crystal, case, method, remark, result
"In interstitial at the a-SiO2/a-InGaZnO4 interface, structural model 2", "site in a-SiO2 at 0.6 Å from interface no. 1, coordinated by 6 O in the +3 state and by 6 O in the +1 state", HISS, one site in one model; a metastable level in HSE06; the same calculation in HSE06 missed its lab check, +2/+1 trap level above the valence band edge of amorphous InGaZnO4 2.30 eV
SiO2 on (11-20)-oriented SiC (4H polytype), C atom (bonded to 1 H at 1.09 Å and 3 Si at 1.86 Å; bonded to the added H; 2.2 Å into the 4H-SiC from the interface) at a Si vacancy with added 2 H (charge -2; 2.2 Å into the 4H-SiC from the interface) in a stack, DFT-HSE06, one small model of the interface, "carbon partial atomic charge (IAO scheme, ground state) -1.02 e"